| Compound | System | Functional | Remark | Result |
|---|---|---|---|---|
| the reaction CH3CH2CH3* → CH3CH2CH2* + H* on Rh(100) | - | optB88-vdW//rev-vdW-DF2 | not checked against measurements | ΔEr (each adsorbed species calculated separately) 0.07 eV |
| Sn substituting for Al at the coincidence interface of Al-terminated θ-CuAl2(001) with TiN(001) | one solute atom per 0.72 nm², matched at 1:4 surface cells, rotated by 0°, TiN strained by 0.3% and 0.3% | r2SCAN | not checked against measurements; an idealized interface, with no sites tried inside the TiN; the solute relaxes over 1 Å off that site | segregation energy at the most stable site, relative to a substitutional site in bulk CuAl2 (negative = favorable segregation) 0.16 eV |
| hydrogen interstitial defect in a-In-Sn-O, In/Sn = 5/1 | realization no. 3 of the 155-atom cell, electron chemical potential at the CBM, atomic reference ½H2 | DD-PBE0 | a learned potential made the glass; not checked against measurements | formation energy at the most stable site in charge state +1 -1.47 eV; formation energy at the energetically preferred site for net charge -1, taking only the hydride form for the -1 state 0.75 eV |
| protonolysis reaction SiCl(CH3)3(g) + HI(g) → SiClI(CH3)2(g) + CH4(g) | - | ωB97X-D3(BJ) | - | length of the reacting Si–C bond in the first reactant 1.86 Å; Mayer bond index for the Si-C bond that reacts in the first reactant 1.15; Si partial charge in the first reactant (Hirshfeld scheme) 0.39 e; length of the reacting H–I bond in the second reactant 1.61 Å; H–I Mayer bond order in the second reactant (reacting bond) 0.99 |